Simulation summary

Q: What does DFT-PBEsol give for CoCu4In (F-43m, no. 216) (+1.6% biaxial strain in the (001) plane)?
A: The theoretical E_gap is 0.00 eV.